Simulation summary

Compound  Symmetry  Method  Result
Mg2Hg4S2TeSe3  P1  HSE06  Voigt–Reuss–Hill shear modulus 16.78 GPa; isotropic Young's modulus in the Voigt–Reuss–Hill (VRH) scheme 45.27 GPa; energy relative to the composition-weighted average of MgHg2STe2 and MgHg2SSe2 in their Cm forms -1.533 meV per atom; Poisson's ratio from the Hill-averaged bulk and shear moduli 0.348; v_L (polycrystal) 3.384 km s⁻¹; transverse acoustic velocity v_T in polycrystalline form 1.632 km s⁻¹
La6IrTe2  P-62m  MACE-MPA-0 (machine-learned potential)  Voigt–Reuss–Hill shear modulus 23.17 GPa; isotropic Young's modulus in the Voigt–Reuss–Hill (VRH) scheme 61.10 GPa; elastic stiffness coefficient c11 87.13 GPa; elastic stiffness coefficient c12 46.30 GPa; elastic stiffness coefficient c13 39.56 GPa; elastic stiffness coefficient c33 80.92 GPa